r2SCAN+rVV10 predicts that NaBiSe₂ [R-3m] has a bulk modulus B of 41 GPa.
r²SCAN predicts that BiRhTe [P2₁3] has a bulk modulus B of 103 GPa.
r²SCAN predicts that PaNbO5 [C2/m] has a bulk modulus B of 154 GPa.
r²SCAN predicts that SrHfV₂WO₁₁ [Cc] has a bulk modulus B of 57 GPa.
r2SCAN+rVV10 gives Ba3BiN [P63/mmc] a bulk modulus B of 29 GPa.
r2SCAN+U gives Tl₄TiSnO₆ [P-1] a bulk modulus B of 32 GPa.
r²SCAN predicts that DyFeB₄ [Pbam] has a bulk modulus B of 199 GPa.
r²SCAN predicts that Li2ThWN4 [Pc] has a bulk modulus B of 70 GPa.
PBEsol predicts that KCaAg₈Au₂ [Pmmm] has a bulk modulus B of 79 GPa.
r2SCAN+U gives columbite-type nickel metavanadate a bulk modulus B of 169 GPa.
r2SCAN+U gives Zn2W3O8 [P213] a bulk modulus B of 152 GPa.
LDA predicts that ordered Ba₀.₅Ca₀.₅Sn₃ [P4/mmm] has a bulk modulus B of 52 GPa.
r2SCAN+rVV10 gives Pd₃Te₄ [R-3m] a bulk modulus B of 65 GPa.
r²SCAN predicts that AgAuZn₂ [P4/mmm] has a bulk modulus B of 121 GPa.
r2SCAN+rVV10 predicts that CdIn3AsSe4 [P1] has a bulk modulus B of 34 GPa.
r²SCAN predicts that Pt2B [Pnnm] has a bulk modulus B of 241 GPa.